First-principles data

Crystal & Case & Method & Result \\
\hline
the transition state of the gas-phase ligand exchange WCl6 + GeH4 → WHCl5 + GeH3Cl & singlet path & ωB97X-D3(BJ) & d(Ge–Cl) of the forming bond 2.68 angstrom; Mayer bond order of the forming Ge-Cl bond 0.29 \\
pre-reactive complex of the abstraction GeCl$_{2}$ + SiCl$_{3}$ → GeCl + SiCl$_{4}$ in the gas phase & in the doublet electronic state & ωB97X-D3(BJ) & length of the Ge–Cl bond that is cleaved in the reaction 2.15 angstrom; Ge-Cl Mayer bond order (bond broken by the reaction) 1.06; distance between the Si and Cl atoms that become bonded in the reaction 3.63 angstrom; Mayer bond order of the new Si–Cl bond made by the reaction 0.05 \\